rMS-RPBEl run on Al₅P₂Sb₃ (R3m), (112̄0) surface plane, 8.3 Å film finished: electron affinity = 4.05 eV
HSE06 hybrid DFT run on Al₂In₃P₂As₃ (Imm2), (100) surface plane, 8.2 Å film finished: electron affinity = 3.80 eV